First-principles data

crystal & symmetry & case & functional & N(E$_{F}$) [states/(eV atom)] \\
\hline
RuAl & Pm-3m & niobium atoms randomly occupying aluminum lattice sites, 2.8 per 100 lattice sites, or 6% of the Al sites & r2SCAN on PBEsol geometries & 0.74 \\